Computed values

Formula; Space group; Case; Method; E_vac − E_CBM [eV]
(010) monoclinic Cu₂ZnSiSSe₃ surface; Cm, No. 8; 7.7 Å film; PBEsol; 4.1